DFT results

According to DFT-PBEsol, Ge1 Mn1 Se4 (C2/m, No. 12) has a net moment of 0.45 μB per atom. According to DFT (LDA), Ga2TeS (P-3m1) (P-3m1 order with 0% unlike pairs) has a calculated band gap of 0.56 eV. According to DFT-PBEsol, Au1 Co1 O6 Y2 (R-3, No. 148) (remark: doubtful) has a largest spin moment on one atom of 0.729 μB. According to DFT-r2SCAN, Ir3 Te2 (R32, No. 155) (at the lattice parameters of Pt3Te2) has a density of states within about 0.2 eV of the Fermi level of 0.696 states/eV per atom.